Calculated properties

Crystal; Space group; Case; Theory; Remark; Highest optical phonon frequency at Γ [cm-1]
Hf-Nb-Mo compound HfNb2Mo; P4/mmm; +4.5% shear strain between [001] and [100]; r2SCAN meta-GGA; without LO-TO splitting; 225